Simulation summary

dolomite-type CdMgC2O6 (R-3) was studied in r2SCAN, where its computed smallest direct gap equals 5.272 eV.

Within PET-MAD-S 1.6 (machine-learned potential), In3AlAs4 (R3m) (-0.8% biaxial strain in the (0001) plane) is found to have an average volume per atom of 26.7 Å³ per atom.